Simulation summary

At the MACE-MPA-0 (machine-learned potential) level, monoclinic GaAlS<sub>3</sub> (gallium aluminum sulfide) [Cm] shows a lowest optical phonon at the zone centre (negative if imaginary) of 44.82 cm⁻¹.
At the MACE-MPA-0 (machine-learned potential) level, AuBiOSe [R3m] shows a lowest optical phonon at the zone centre (negative if imaginary) of 23.40 cm⁻¹.